Simulation summary

| Compound | Space group | System | Method | Result |
|---|---|---|---|---|
| Nb2Si | Pnma | (001) surface, ending in Nb over Si | DFT (r2SCAN) | surface energy per unit area 2.5 J/m^2 |
| Na2NbO2(AsO4) | C2/c | (001) facet, top layer a half layer of Na, then O, from the bulk band edges | hybrid DFT (HSE06) | ionisation energy 8.2 eV |